Simulation summary

[rev-vdW-DF2] O2 adsorbed on the Rh(211) surface precovered with 7.5 × 10^14 O atoms/cm², surface cell area 1.07 nm² (remark: an adsorbed state may be short-lived): closest O(ads)–Rh(surf) contact = 1.94 Å, r(O–O) within the adsorbate = 1.33 Å